According to HSE06, ordered AgIn0.5Ga0.5Se0.5Te1.5 in P1, no. 1 (P1 configuration, 67% heteroatomic pairs) has a theoretical band gap of 1.09 eV.
At the r2SCAN level, TiSiC2 in P63mc (-0.75% uniaxial strain along [11-20]) shows a theoretical band gap of 1.39 eV.
In the lab, CuCr2S4 (spinel, Fd-3m) shows a band gap of 0 eV (metallic, no gap). According to HSEsol, copper thiochromite (CuCr2S4) in P2/m, no. 10 has a theoretical band gap of 0.00 eV.
At the HSE06 level, Ge2SeTe in Cm (+1.5% biaxial strain in the (001) plane) shows a theoretical band gap of 0.66 eV.
At the TM level, MnP-type IrSi in Pnma (+1.5% biaxial strain in the (001) plane, other dimensions held) shows a theoretical band gap of 0.00 eV.
At the HSE06 level, Ni2Cu4Al9 in P-3m1 (at 20 GPa) shows a theoretical band gap of 0.00 eV.
Experimentally, SbI3 (R-3) has a band gap of 2.2 eV. According to HSE06, antimony triiodide (SbI3) in P-31m, no. 162 has a theoretical band gap of 2.30 eV.
At the LDA level, Na2IrF6 in P-31m (+1% biaxial strain in the (0001) plane) shows a theoretical band gap of 0.00 eV.
At the r2SCAN level, Ta3Ag in Cmmm, no. 65 (at a pressure of 8 GPa) shows a theoretical band gap of 0.00 eV.
At the HSE06 level, ZnSnSSe in P6_3mc, no. 186 shows a theoretical band gap of 1.26 eV.
According to HISS, Fe2InSi in P4/mmm, no. 123 (spin-polarized, FM) has a theoretical band gap of 0.00 eV.
According to PBEsol, SrNbB4 in P6/mmm, no. 191 has a theoretical band gap of 0.00 eV.
At the HSE06 level, AgZn5 in Cmmm, no. 65 (under uniaxial strain of -1.5% in the [010] direction) shows a theoretical band gap of 0.00 eV.
According to r2SCAN, Tl2PbBr4 in C2/m (-3.6% uniaxial strain along [100]) has a theoretical band gap of 2.38 eV.
According to r2SCAN, AuAgF6 in P3 has a theoretical band gap of 0.00 eV.
At the HSE06 level, NaAu3ZrTe4 in Ima2, no. 46 shows a theoretical band gap of 0.58 eV.
According to vdW-DF-cx, Ge6SSe4Te in Cm (at 1.5 GPa) has a theoretical band gap of 0.27 eV.
According to evGW@r2SCAN, AgAu3Bi4O8 in R-3m, no. 166 has a theoretical band gap of 1.45 eV.
According to HSE06, NiBiNO in P4/nmm has a theoretical band gap of 0.00 eV.
At the HISS level, Na2Li2CaBi2 in R-3m, no. 166 shows a theoretical band gap of 1.18 eV.
At the HSE06+D3(BJ) level, Sc3SbSTe5 in R3m, no. 160 shows a theoretical band gap of 0.66 eV.
At the AM05 level, LuCo3CuC in P6/mmm, no. 191 shows a theoretical band gap of 0.00 eV.
According to PBEsol, potassium cyanide (KCN) in Cc, no. 9 (at a pressure of 2 GPa) has a theoretical band gap of 4.69 eV.
In experiments on unstrained NiSi (Pnma), the band gap is 0 eV (metallic, no gap). According to HISS, nickel monosilicide (NiSi) in C2/m, no. 12 (in the NiGe lattice) has a theoretical band gap of 0.00 eV.